First-principles data

Compound  Space group  System  Theory  Remark  Result
HfO2/nitrided SiO2 on Si(001)  -  O atom (bonded to 2 Si at 1.62 to 1.63 Å with an angle of 123°; 2.1 Å into the amorphous SiO2 from the Si/SiO2 interface at the channel's upper face) in a stack  PBEsol ΔSCF on HSE06 geometries  atoms' shifts narrowly missed their lab check; one small model of the interface  core-level O 1s binding-energy shift (relative to the mean line inside the amorphous SiO2 on the channel's upper face) -0.26 eV; initial-state part of the O 1s shift (relative to the mean line inside the amorphous SiO2 on the channel's upper face) -0.22 eV; final-state (screening) part of the O 1s shift (relative to the mean line inside the amorphous SiO2 on the channel's upper face) -0.04 eV
amorphous InGaZnO_x (In/Ga/Zn molar ratio 3/1/2)  -  O atom (bonded to 1 In, 2 Ga and 1 Zn; 2.96 Å from the defect) at interstitial H (charge +1; as a hydroxyl; nearest metals Zn at 2.3 Å, Zn at 2.3 Å, Zn at 2.5 Å, In at 2.6 Å and In at 2.7 Å)  HSE06 on r²SCAN geometries  such values missed their lab check; a learned potential made the glass  quadrupole coupling C_Q of ¹⁷O 1.85 MHz
wurtzite ZnO  P63mc  Ti on Zn's site, charge +2, no free-carrier scattering, 1e20 defects/cm³  HSE06 (partly with r²SCAN force constants) + T-matrix and Boltzmann transport  the same calculation in r2SCAN missed its lab check on dopants that give free carriers; the defect's scattering is probably a little low  mean phonon-defect scattering rate from the force-constant change alone (1.5 THz) 1.2 ns⁻¹; mean phonon-defect scattering rate from the force-constant change alone (2 THz) 3.9 ns⁻¹; mean phonon-defect scattering rate from the force-constant change alone (3 THz) 39 ns⁻¹; mean phonon-defect scattering rate from the force-constant change alone (4 THz) 55 ns⁻¹
bilayer of α-In2Se3-type Ga2Se3 (fourfold side up) on α-In2Se3-type Ga2Se3 (fourfold side down) with its upper layer shifted 5/12 of the cell's long diagonal from AbBcA AbCcA stacking  -  sites lettered from the bottom, anions in capitals, AbBcA BcAaB is at 1/3  r²SCAN+rVV10  not checked against measurements  energy relative to AbBcA BcAaB stacking 10.14 meV per unit cell; interlayer spacing between the facing atomic planes 3.267 Å
Mo(CH2CHCHCH2)2(CH2CHCCH2) adsorbed on the Mo(110) surface  -  -  rev-vdW-DF2  this method missed its lab check  formation energy (against Mo(s), CH4(g) and H2(g)) 7.81 eV
amorphous InGaZnO4  -  O atom (bonded to 2 Ga and 1 Zn; 3.00 Å from the defect) at an O vacancy (charge 0; the missing O was bonded to 1 In, 1 Ga and 2 Zn; nearest metals Ga at 1.5 Å, Zn at 1.7 Å, In at 2.3 Å, Zn at 2.6 Å and Zn at 3.3 Å)  HSE06 on r²SCAN geometries  such values missed their lab check; a learned potential made the glass  quadrupole coupling C_Q of ¹⁷O 6.23 MHz
aqueous-phase Si–O bond scission by H2O, assisted by H3PO4, in the Si(OH)3–OB(OH)2 cluster model of borosilicate glass  -  3 additional explicit water molecules, 1 M etchant, associative mechanism  B3LYP-D4/C-PCM  this method missed its lab check  Gibbs energy rise at 25 °C (between the two points that set ωB97M-V's barrier) 67.9 kJ/mol
non-crystalline ZrF4  -  reaction Zr* + 4 F* + 2 CH4(g) → Zr vacancy + ZrF2(CH3)2(g) + 2 HF(g) at a top Zr atom (originally bonded to 6 F), surface area of 1.39 nm² per cell  HSE06-D3(BJ)//r²SCAN+rVV10  r2SCAN+rVV10 missed its lab check on which materials etch; one site of one small amorphous model  overall reaction energy per atom removed 7.35 eV
a 5-atom W cluster on Pt(111)  -  unreacted with the surface  RPBE  the same calculation in r2SCAN+rVV10 missed its lab check; rests on an intact structure that is metastable against reacting with the surface  energy of the heaped or upright form less the flat-lying form 0.01 eV
clean (110) surface of GaAs  -  surface As atom (bonded to Ga, and to 2 O of the adsorbate; 1.4 Å above the adsorbate-free surface's top heavy atom) beside reacted O3 (split into O2 (on As and Ga) and O (on Ga)), surface coverage 0.74 nm⁻²  PBEsol ΔSCF on r²SCAN+rVV10 geometries  its lab check passed, but had no case like this; its calibration, in a metal, may not carry over; other products may be lower; less sure, as electrons probably drifted into a level that the hole pulls down  core-level As 3d5/2 binding energy (from the vacuum level of the adsorbate-free surface, calibrated to one measured line) 47.46 eV
hydroxylated monoclinic ZrO2(001), with 7.5 bridging OH per nm²  -  etch step *Zr + *OH + HCl(g) → *Zr-Cl + H2O(g) (HCl turning OH into H2O), 1.07 nm² cell  r²SCAN+rVV10  -  highest occupied level of the slab (before the step, relative to vacuum) -7.10 eV; lowest unoccupied level of the slab (before the step, relative to vacuum) -2.71 eV; highest occupied level of the slab (after the step, with any gaseous product gone, relative to vacuum) -7.01 eV; lowest unoccupied level of the slab (after the step, with any gaseous product gone, relative to vacuum) -3.21 eV
amorphous In-Zn oxide (In:Zn = 1:3)  -  O atom (bonded to 1 In and 3 Zn at 1.96 to 2.13 Å), defect-free, quenched sample 1  r²SCAN  such values missed their lab check; a learned potential made the glass  quadrupole coupling C_Q of ¹⁷O -3.52 MHz; field-gradient asymmetry η 0.23
the aqueous reaction H3PO4 + In(OH)2(SbH2)(H2O) → P(O)(OH)2(OIn(OH)2(H2O)) + SbH3  -  undissociated molecules at 1 mol/L in pure water, no explicit solvent  ωB97M-V/SMD//B3LYP-D4  checked against only a few measurements  Gibbs energy of reaction at 25 °C 10.4 kJ/mol; electronic energy of reaction 0.6 kJ/mol
Si2N2O  Cmc21, orthorhombic  complex formed by a substitutional F impurity at the O site and a vacancy on the N sublattice (F_O–V_N), charge -1, spin 1/2, about C1 symmetry, nucleus: F with 1 Si at 1.68 Å, part of the defect, 1.68 Å from the atom with the most spin  HSE  in a test radical the isotropic part was over 25% off the all-electron value  isotropic ¹⁹F hyperfine coupling a 98.2 MHz; axial ¹⁹F hyperfine coupling b (A∥ = a + 2b) 23.8 MHz
regular Si-O bond near the interface of SiO2 on Si0.75Ge0.25(001) strained to Si  -  0.6 Å into the Si0.75Ge0.25 from interface 1, total charge 0, reaction: Si-O + H2 → Si-H + H-O  RPBE  one path at one site in one model; the reactants have a lower arrangement; not checked against measurements  forward barrier 2.22 eV; reaction energy (final less initial state) 1.70 eV
β-Ga2O3:Ta (C2/m) with [Ta] = 3.2×10²¹ cm⁻³ (8.33% of the Ga sites)  -  neutral dopant in a periodic supercell, site coordinated by 6 O, undoped r2SCAN lattice parameters, without SOC  HSE06 on r²SCAN geometries  not checked against measurements; dopant states pin the Fermi level, so the carrier count is an estimate  Fermi level above the conduction band edge 1.489 eV
gaseous Ge(SiH3)4  -  name: tetrakis(silyl)germane  ωB97M-V//ωB97X-D3(BJ)  -  change in the cation's energy on relaxing from the neutral's geometry -0.93 eV
cubic BAs  F-43m  Ge on As's site, charge -1, no free-carrier scattering, 1e20 defects/cm³  HSE06 (partly with r²SCAN force constants) + T-matrix and Boltzmann transport  the same calculation in r2SCAN missed its lab check on dopants that give free carriers; the change in the bonds probably reaches beyond the atoms calculated  reduction of the lattice thermal conductivity at 300 K 43 %; added thermal resistivity at 300 K 0.47 m K/kW
SiO2(101) (α-cristobalite, single SiOH: 4.9 nm⁻²)  -  F atom (bonded to Sn; one of 2 alike) of intact adsorbed SnF4, surface coverage 0.61 nm⁻²  PBEsol ΔSCF on r²SCAN+rVV10 geometries  not checked against measurements  core-level F 1s binding-energy shift (relative to F bonded to Sn in gaseous SnF4) -2.18 eV
gas-phase dissociation GeF4(OMe2) → GeF3(OMe2) + F  -  -  r²SCAN-D4//ωB97X-D3(BJ)  not checked against measurements  bond dissociation energy at 0 K 5.15 eV
adsorbate-free Cu(111)  -  O atom (in C8H8O2Ru; bonded to C; one of 2 alike) of reacted tricarbonyl(1,3-cyclohexadiene)ruthenium (split into C8H8O2Ru (on Cu) and CO (on Cu)), surface coverage 1.14 nm⁻²  r²SCAN ΔSCF on r²SCAN+rVV10 geometries  its lab check passed, but had no case like this; other products may be lower  core-level O 1s binding energy (from the Fermi level, calibrated to one measured line) 532.03 eV
dissociation of adsorbed CH2NH2 into adsorbed CH2 and NH2 on the Al-terminated Al3Ta(110) surface  -  -  r²SCAN+rVV10//rev-vdW-DF2  the same calculation in rev-vdW-DF2 missed its lab check  activation barrier from the adsorbed reactant 1.68 eV
adsorbate-free Ir(111)  -  surface Ir atom (bonded to 9 Ir, and to Cl of the adsorbate; level with the adsorbate-free surface's top heavy atom; one of 6 alike) beside the adsorbed product of the step MoO2Cl* → MoO2* + Cl* (earlier: MoO2Cl2 dissociates at its bond to Cl), surface coverage 0.98 nm⁻²  RPBE ΔSCF on r²SCAN+rVV10 geometries  its lab check passed, but had no case like this; the product may have lower forms  core-level Ir 4f7/2 binding energy (from the Fermi level, calibrated to one measured line) 60.49 eV; core-level Ir 4f7/2 binding-energy shift (relative to the substrate's own line) -0.32 eV
gaseous Ni(dmap)  -  name: (1-dimethylamino-2-propoxo)nickel  r²SCAN-D4//ωB97X-D3(BJ)  not checked against measurements; a ground state's spin is unsure  adiabatic electron affinity 0.50 eV; anion vertical detachment energy 0.69 eV